wurtzite beryllium telluride (P6₃mc), under biaxial strain of -2.25% in the (0001) plane, other dimensions fixed | PBEsol | static relative permittivity: 8.4
SrTaP2Cl (Ima2), +1.2% biaxial strain in the (001) plane | PBEsol | strain energy E_s: 2.430 meV per atom | average in-plane stress (tensile positive): 1.463 GPa